Calculated properties

Calculations on an O atom (bonded to 1 In, 1 Ga and 2 Zn; 3.05 Å from the defect) at an O vacancy (charge +2; the missing O was bonded to 2 Ga and 1 Zn; nearest metals Ga at 2.3 Å, Zn at 2.6 Å, Ga at 3.0 Å, Ga at 3.4 Å and Zn at 3.4 Å) in amorphous InGaZnO4 with LAK on r2SCAN geometries (remark: such values missed their lab check; a learned potential made the glass) yield a quadrupole coupling C_Q of ¹⁷O of 1.11 MHz.